We ran PET-MAD-S 1.6 (machine-learned potential) on La2BiSb3 (Aem2) (-3% biaxial strain in the (001) plane) and found that its strain-induced change in total energy is 17.90 meV/atom and its average in-plane stress (tensile positive) is -3.221 GPa.

When OsRh3B8 (Amm2) (-0.8% biaxial strain in the (001) plane) is calculated with SevenNet-l3i5 (machine-learned potential), the strain-induced change in total energy is 1.643 meV/atom and the average in-plane stress (tensile positive) is -3.620 GPa.

We ran PET-OMat-S (machine-learned potential) on GaIn$_5$N$_6$ (P3m1) (-3% uniaxial strain along [11-20]) and found that its strain-induced change in total energy is 7.084 meV/atom and its tension-positive uniaxial stress is -4.975 GPa.

We ran PET-OMAD-S (machine-learned potential) on ZnMgF$_4$ (Cmmm) (-1.5% biaxial strain in the (001) plane) and found that its strain-induced change in total energy is 2.661 meV/atom and its average in-plane stress (tensile positive) is -2.511 GPa.

We ran PET-OMAD-S (machine-learned potential) on VTaP$_2$ (C2) (+1% biaxial strain in the (001) plane) and found that its strain-induced change in total energy is 3.787 meV/atom and its average in-plane stress (tensile positive) is 4.152 GPa.

We ran CHGNet 0.3.0 (machine-learned potential) on W$_2$GaCuO$_8$ (P2) (+0.75% biaxial strain in the (100) plane) and found that its strain-induced change in total energy is 0.702 meV/atom and its average in-plane stress (tensile positive) is 1.306 GPa.

We ran PET-OMat-S (machine-learned potential) on Ni$_2$Pt$_2$SiGe$_3$ (Pm) (+1.5% biaxial strain in the (001) plane) and found that its strain-induced change in total energy is 3.974 meV/atom and its average in-plane stress (tensile positive) is 2.781 GPa.

When Sn$_3$GeSe$_8$ (P2/m) (+1% uniaxial strain along [100]) is calculated with PBE+D3(BJ), the strain-induced change in total energy is 0.682 meV/atom and the tension-positive uniaxial stress is 0.902 GPa.